Simulation summary

the surface reaction MoOF4(ads) + AlH2(ads) → MoOF3(ads) + AlH2F(ads) on Mo(110) was studied in optB88-vdW//rev-vdW-DF2 (remark: the same calculation in rev-vdW-DF2 missed its lab check), where its activation barrier from the separately adsorbed reactants equals 0.27 eV.